r2SCAN predicts that the (112) surface of Sn2TeSe [Pmc21] has a surface energy of 0.25 J/m².
r2SCAN predicts that a (11-2) slab of barium hexatitanate [#2] has a surface energy of 0.79 J/m².
r²SCAN+rVV10 gives a (211) slab of As2 Ra1 Sn1 [#140] a surface energy of 0.59 J/m².
r²SCAN+rVV10 gives a (0001) slab of Ga2 Ge2 N2 Na1 Th2 [#166] a surface energy of 0.51 J/m².